Simulation summary

## CsKInBi in R3m, at 2 GPa
HSE12s results
computed minimum direct band gap: 1.042 eV